We ran HSE06 hybrid DFT on SrZnBiH in P4/nmm, no. 129 (remark: with a line 83% as strong at 719 cm⁻¹) and found that its frequency ω of the mode with the highest IR intensity at the HSE06 level is 756 cm^-1.